Simulation summary

* PbFeO(BO₃) (space group Pnma): r2SCAN, Reuss's bound, as under hydrostatic pressure bulk elastic modulus 54 GPa